DFT results

## NaBe₂As₂ (sodium beryllium arsenide) in No. 164
r²SCAN+rVV10 results
ΔEf: -0.36 eV/atom